First-principles data

crystal & system & experiment & functional & calculated largest eigenvalue gap in the neighborhood of the Fermi level [eV] & calculated ε(lowest unoccupied) − ε(highest occupied) [eV] \\
\hline
wolframite-type ZnMoO$_{4}$ & Ti on the Zn site, 1 in every 4 substituted & undoped ZnMoO4 (wolframite, P2/c): band gap 3.22 eV & r2SCAN+D3(BJ)-ATM & 2.147 & 0.161 \\